Calculated properties

Q: What does r²SCAN give for Sn2CuAg5 (Pm) (+0.8% (001) biaxial strain)?
A: The mean density of states in a window of roughly ±0.2 eV centred on EF is 0.266 states/eV per atom, the strain energy is 0.668 meV/atom and the average in-plane normal stress (+ tensile, − compressive) is 0.768 GPa.

Q: What does r²SCAN give for Ni2LaGe2 (I4/mmm)?
A: The mean density of states in a window of roughly ±0.2 eV centred on EF is 0.749 states/eV per atom.